DFT results

gaseous Ru(cod)(CO)3, name: tricarbonyl(1,5-cyclooctadiene)ruthenium / ωB97M-V//ωB97X-D3(BJ) / C 2p character of the orbital vacated on vertical ionization: 40 % / Ru 4d character of the orbital vacated on vertical ionization: 37 % / C 2s character of the orbital vacated on vertical ionization: 10 % / O 2p character of the orbital vacated on vertical ionization: 5 % / H 1s character of the orbital vacated on vertical ionization: 5 % / rms radius of the hole orbital for vertical ionization: 1.9 angstrom
amorphous ternary oxide containing indium and zinc in a mole ratio of 5 to 1, O atom (bonded to 3 In at 2.06 to 2.18 Å) (the lower in coupling of 2 such), defect-free, melt-quenched sample 2 / r²SCAN with semicore states (remark: such values missed their lab check; a learned potential made the glass) / ¹⁷O quadrupolar coupling constant C_Q: 3.80 MHz